Calculated properties

Q: What does r2SCAN+rVV10 give for CuC2N3 (space group Cmcm)?
A: The mass density is 2.83 g cm⁻³.

Task: estimate the r²SCAN result for Ba2AgIn3Al4 (space group P-4m2).
Answer: mass density 5.37 g cm⁻³

Q: What does r²SCAN give for K4BaSi3O9 (space group Ama2)?
A: The mass density is 3.20 g cm⁻³.

Task: estimate the r²SCAN result for Ba2Au5Ga5 (space group Amm2).
Answer: mass density 10.3 g cm⁻³

Q: What does r2SCAN+U give for CaNi2O4 (space group I4_1/amd) (remark: elastically unstable)?
A: The mass density is 4.65 g cm⁻³.

Q: What does r²SCAN give for barium pyrovanadate (space group C2/m)?
A: The mass density is 4.02 g cm⁻³.

Task: estimate the r2SCAN+U result for CaCoTeO5 (space group C2/c).
Answer: mass density 4.87 g cm⁻³

Q: What does r²SCAN give for Mg2Pt3Zn (space group P-3m1) (remark: elastically unstable)?
A: The mass density is 13 g cm⁻³.

Task: estimate the r²SCAN result for Sm3Rh4Ge13 (space group Pm-3n).
Answer: mass density 8.18 g cm⁻³

Task: estimate the r2SCAN+U+rVV10 result for MgCo2Mn4O12 (space group C2) (remark: elastically unstable).
Answer: mass density 4.71 g cm⁻³

Q: What does r²SCAN give for In6Ga7 (space group R-3m)?
A: The mass density is 6.84 g cm⁻³.

Q: What does r²SCAN give for Ba5Ni (space group Cm)?
A: The mass density is 3.89 g cm⁻³.

Q: What does r²SCAN give for La2Pd4AuP3 (space group P-4m2)?
A: The mass density is 8.83 g cm⁻³.

Q: What does r2SCAN+rVV10 give for SrAg2Te2 (space group P-3m1) (remark: elastically unstable)?
A: The mass density is 6.43 g cm⁻³.

Task: estimate the r²SCAN result for Ba2SrMoO6 (space group I4/m).
Answer: mass density 5.85 g cm⁻³

Q: What does r²SCAN give for LaMgCuAu (space group F-43m)?
A: The mass density is 8.07 g cm⁻³.

Q: What does r2SCAN+U give for Cu2FeTi3(PO4)6 (space group P1)?
A: The mass density is 3.35 g cm⁻³.

Q: What does r²SCAN give for MgAu6Bi (space group P4/mmm) (remark: elastically unstable)?
A: The mass density is 15.4 g cm⁻³.

Q: What does r2SCAN+rVV10 give for C14H10MnN6Ni (space group C2/m)?
A: The mass density is 1.68 g cm⁻³.

Q: What does r²SCAN give for Mg4Ag3Ga5 (space group P-1)?
A: The mass density is 5.73 g cm⁻³.

Task: estimate the r²SCAN result for VCo6Si (space group P4/mmm) (remark: elastically unstable).
Answer: mass density 8.27 g cm⁻³

Task: estimate the r²SCAN result for BaPd5P2 (space group Immm).
Answer: mass density 8.48 g cm⁻³

Q: What does r²SCAN give for Sr2Au3Zn (space group Fmmm)?
A: The mass density is 9.13 g cm⁻³.

Task: estimate the r²SCAN result for Ag2Bi2PdO6 (space group C2/m).
Answer: mass density 7.25 g cm⁻³

Q: What does r²SCAN give for La2MgPd4Sn3 (space group P-4m2)?
A: The mass density is 8.00 g cm⁻³.

Q: What does r2SCAN+U give for CaV4O8 (space group C2/m)?
A: The mass density is 3.74 g cm⁻³.

Q: What does r2SCAN+rVV10 give for Ba2Pd4Bi3Sb (space group P-4m2)?
A: The mass density is 9.39 g cm⁻³.

Q: What does r2SCAN+U give for BaCeI2Br2 (space group C2/c)?
A: The mass density is 4.98 g cm⁻³.

Experiment gives U2Mn3Si5 (P4/mnc) a density of 8.45 g/cm³ (tetragonal, directly measured, not X-ray).
Task: estimate the r²SCAN result for U2Mn3Si5 (space group P4/mnc).
Answer: mass density 8.40 g cm⁻³

Experiment gives SnSe (orthorhombic distorted rock salt, Pnma) a density of 6.18 g/cm³ (300 K).
Task: estimate the r2SCAN+rVV10 result for tin(II) selenide (space group R3m).
Answer: mass density 6.07 g cm⁻³

Task: estimate the r²SCAN result for La8Co3Ir2 (space group C2/m).
Answer: mass density 7.29 g cm⁻³

Q: What does r²SCAN give for Sr2Ca8Zn (space group C2/m)?
A: The mass density is 2.01 g cm⁻³.